Calculated properties

When C₈H₈OSe₂ (P1̄) is calculated with DSH, the computed minimum direct band gap is 3.860 eV.
When KAg₃HfTe₄ (P4̄3m) is calculated with LDA, the hole effective mass (harmonic mean over directions) is 0.492 m₀.
We ran LDA on Ca₂CrO₃I (P4/nmm) and found that its formation energy from the elements is -2.6 eV atom⁻¹.
We ran HSE06 on Sc₂CdGeO₅ (P3m1) (at the lattice parameters of Sc₂ZnGeO₅) and found that its computed minimum direct band gap is 3.129 eV and its median optical transition energy is 7.367 eV.
We ran HSEsol on WRu₄NiAl₂ (R3̄m) and found that its electronic density of states near the Fermi level (within about 0.2 eV) is 0.457 states/eV per atom.
When Ti₅VSn₂O₂ (Amm2) is calculated with r²SCAN, the cell length a is 8.158 angstrom, the cell length b is 3.128 angstrom, the cell length c is 11.54 angstrom, the ρ_calc is 6.311 g cm⁻³, the mean nearest-neighbor separation is 2.224 angstrom and the distance from oxygen to the closest atom in its first coordination shell is 2.061 angstrom.
We ran rev-vdW-DF2 on CF₂O₃S₂ (P3₁21) and found that its hole effective mass (harmonic mean over directions) is 3.734 m₀.
We ran r²SCAN on eta-Cu₂In and found that its volume per atom is 15 A^3/atom.
When AgMg₅ (I4/mcm) is calculated with PET-OMat-S (machine-learned potential), the stiffness matrix element C11 is 41.35 GPa, the stiffness matrix element C12 is 45.43 GPa, the stiffness matrix element C13 is 25.06 GPa, the stiffness matrix element C33 is 68.79 GPa and the stiffness matrix element C44 is 10.95 GPa.
We ran r2SCAN+D3(BJ) on C₂H₆Cd (P2₁/c) (at 4 GPa) and found that its longest center-to-vertex distance in the H coordination polyhedron is 1.090 angstrom and its (V − V0)/V0 is -18.52 %.
We ran LDA on Fe₂InN (P6₃/mmc) (remark: doubtful: it includes the strain energy of another functional's geometry) and found that its formation energy from the elements is -0.2 eV atom⁻¹.
When Y2GeCl2 (R-3m) is calculated with LDA (VWN) (remark: doubtful: the gap is so narrow that the bands may be crossed or inverted), the computed minimum direct band gap is 0.459 eV.